{"compound": "H-loss channel forming CoHF⁻ in DEA to gaseous CoH2F", "method": "CCSD(T)//ωB97X-D3(BJ)", "remark": "not checked against measurements; some of this molecule's thresholds have a large triples correction; a ground state's spin is unsure; a species has a lower, rearranged form", "thermochemical threshold energy at 0 K [eV]": -0.64}
{"compound": "I⁻ + SiI⁺ ion-pair channel of gas-phase SiI2 under electron impact", "method": "ωB97M-V//ωB97X-D3(BJ)", "remark": "not checked against measurements", "thermochemical threshold energy at 0 K [eV]": 6.98}